Calculated properties

Compound; System; Functional; Remark; Bulk-referenced out-of-plane strain between cation planes 7 and 8 (labeled from the face with positive bound polarization charge) [%]
a free-standing (101) film of 8 cation layers cut from polar orthorhombic (Pca21) Hf0.5Zr0.5O2; polar axis c, Hf and Zr in alternate planes, with 1 × (3 O replaced by 2 N) on each face per 37 Å² cell, faces named by its polarization as cut; r²SCAN+rVV10; "not checked against measurements; the film left that phase as it relaxed, and what it became depends on the search"; -18.6